DFT results

scandium hafnium copper germanide ScHfCu2Ge2 (#156) / r²SCAN / imaginary dielectric function ε2 (interband only) at 0.5 eV 18 / imaginary dielectric function ε2 (interband only) at 0.75 eV 16 / imaginary dielectric function ε2 (interband only) at 1 eV 19 / imaginary dielectric function ε2 (interband only) at 1.25 eV 17 / imaginary dielectric function ε2 (interband only) at 1.5 eV 21 / imaginary dielectric function ε2 (interband only) at 2 eV 28
C10H8CdCl2N2 (#50) / HSE / calculated VBM–CBM gap 3.9 eV
thallium scandium protactinium sulfide Tl3Sc3PaS8 (#166) / HSE / magnitude of the largest Pa magnetic moment within atomic spheres 0.86 μB
zirconium gold carbide Zr4AuC2 (#63) / r²SCAN / mean Bader basin volume V_Bader of Zr 14.3 Å^3 / mean Bader basin volume V_Bader of Au 28.8 Å^3 / mean Bader basin volume V_Bader of C 15.8 Å^3
cesium copper bromide Cs3CuBr5 (#72) / r2SCAN+rVV10 / formation energy -1.5 eV/atom
rubidium potassium barium bromide RbKBa2Br6 (#146) / r2SCAN+rVV10 shifted to the HSE06 gap / static index of refraction (electronic only) 1.65 / optical dielectric constant 2.71 / RI at 589 nm 1.67 / long-wavelength Δn 0.012 / birefringence Δn at 589 nm 0.013 / νd 35
CdZnTe2 (R3m) / r2SCAN+rVV10 / linear pressure coefficient of Eg 66.4 meV/GPa / calculated derivative of the band gap with respect to ln V -3.07 eV / calculated slope of the minimum direct gap vs. ln(V/V0) -3.07 eV / modulus of hydrostatic compression 46.2 GPa
BaCu2SiSeS3 (P1) / r2SCAN shifted to the HSE06 gap / static index of refraction (electronic only) 2.35 / optical dielectric constant 5.52 / RI at 589 nm 2.48 / long-wavelength Δn 0.180 / birefringence Δn at 589 nm 0.222 / νd 13
NaTPB (#121) / r2SCAN+rVV10 / energy separation ΔE to the next valence band 0.00 eV
Cs4Y3ScSe8 (R-3m) / r2SCAN+rVV10 / 5p-projected electron count per Cs site in the occupied bands 6.0 / VBM-referenced center of mass of the occupied Cs 5p partial DOS -8.42 eV / 4d-projected electron count per Y site in the occupied bands 1.7 / 3d-projected electron count per Sc site in the occupied bands 1.5 / 4p-projected electron count per Se site in the occupied bands 4.9 / VBM-referenced center of mass of the occupied Se 4p partial DOS -1.57 eV
RaCe2Te3 (P-3m1) / r2SCAN+rVV10 / dNN(Ce–Te) 3.21 angstrom / dNN(Ra–Te) 3.53 angstrom
intermetallic Ti5FeIr4 (#123) / r²SCAN / volume per atom 15 Å³/atom